Computed values

r2SCAN predicts that L12 Mn3Ge [Pm-3m] has a density of 7.13 g/cm³, an energy above competing phases of 21 meV/atom and a states at Fermi level of 0.54 per eV per atom. r2SCAN+rVV10 gives hexagonal strontium copper antimonide (SrCuSb) [P6₃/mmc] (spin-restricted) a density of 5.89 g/cm³ and a cohesive energy of 3.79 eV/atom. r2SCAN+rVV10 gives monoclinic Ag₁₂Cd₆Sn₄TaMoTe₁₂Se₁₂ [C2] a density of 6.01 g/cm³, an energy above competing phases of 131 meV/atom and a cohesive energy of 3.11 eV/atom. r2SCAN gives orthorhombic Na₂S·5H₂O [Cmcm] a density of 1.62 g/cm³, an energy above competing phases of -8 meV/atom and a cohesive energy of 3.48 eV/atom. In experiments on it, the density is 1.58 g/cm³ (orthorhombic, 298 K). r2SCAN predicts that tetragonal lead hafnium oxide (Pb₂HfO₆) [P4₂/mnm] has a density of 9.37 g/cm³, an energy above competing phases of 38 meV/atom and a cohesive energy of 5.10 eV/atom. r2SCAN gives tetragonal magnesium beryllium telluride (MgBeTe₂) [I4̄2d] a density of 4.32 g/cm³, an energy above competing phases of 39 meV/atom and a cohesive energy of 3.24 eV/atom. r2SCAN predicts that SrCdB8O14 [Pmn21] has a density of 4.30 g/cm³, an energy above competing phases of 20 meV/atom and a cohesive energy of 6.44 eV/atom. r2SCAN gives Nb3O4N2 [P42/n] a density of 5.76 g/cm³, an energy above competing phases of 97 meV/atom and a cohesive energy of 6.64 eV/atom. r2SCAN+rVV10 predicts that monoclinic C₄N₅S₃ [P2₁/c] has a density of 2.25 g/cm³, an energy above competing phases of 297 meV/atom and a cohesive energy of 5.06 eV/atom. r2SCANh gives Mg15BeSi16As24P8 [P1] a density of 3.33 g/cm³ and an energy above competing phases of 14 meV/atom. r2SCAN+U+rVV10 gives trigonal rubidium titanium fluoride (Rb₂TiF₆) [P3̄m1] a density of 3.96 g/cm³ and an energy above competing phases of -62 meV/atom. Measurements on Rb2TiF6 (P-3m1) find a density of 3.6 g/cm³. r2SCAN gives tetragonal iron chromium oxide (FeCr₂O₄) [I4₁/amd] a density of 5.11 g/cm³ and an energy above competing phases of 7 meV/atom. In experiments on FeCr2O4 (chromite, Fd-3m), the density is 5.086 g/cm³ (at STP).